hexagonal ZnO [P6_3mc, No. 186], wurtzite, uniaxial compression along [10-10], all other stress components relaxed by r2SCAN -> length of the most stretched Zn–O bond at 0% compressive strain 1.973 angstrom, length of the most stretched Zn–O bond at 0.8% compressive strain 1.972 angstrom, length of the most stretched Zn–O bond at 2% compressive strain 1.970 angstrom, length of the most stretched Zn–O bond at 4% compressive strain 1.968 angstrom, length of the most stretched Zn–O bond at 6% compressive strain 1.968 angstrom, length of the most stretched Zn–O bond at 8% compressive strain 1.969 angstrom